Computed values

crystal, space group, case, functional, result
Mg3Ca, P6_3/mmc, "(10-11) slab, 3.9 Å film", HISS, theoretical band gap 0.00 eV
Ta2WCu, P4/mmm, "(110) surface, 6.9 Å film", DFT-PBEsol, work function Φ 4.82 eV